First-principles data

HfPd$_3$ [#221], $\mathrm{Pd_{Hf}}^{×}$, in the hafnium-rich limit, using a cell of 32 atoms
functional: PET-MAD-S 1.6 (machine-learned potential)
formation enthalpy: 3.71 eV

Sc$_6$Al$_2$CO [#225], $\mathrm{Al_{i}}^{×}$, supercell size: 30 atoms, reference: pure elements
functional: DFT (PBEsol)
formation enthalpy: 3.59 eV

Ti$_2$Rh$_9$Zn [#123], $\mathrm{Rh_{Ti}}^{×}$, supercell size: 48 atoms, reference: pure elements
functional: HSE06 hybrid DFT
remark: doubtful: it includes the strain energy of another functional's geometry
formation enthalpy: 3.10 eV

RaCoO$_6$At [#149], $\mathrm{At_{i}}^{×}$, supercell size: 27 atoms, reference: pure elements
functional: r2SCAN-L
remark: doubtful: it includes the strain energy of another functional's geometry
formation enthalpy: 3.35 eV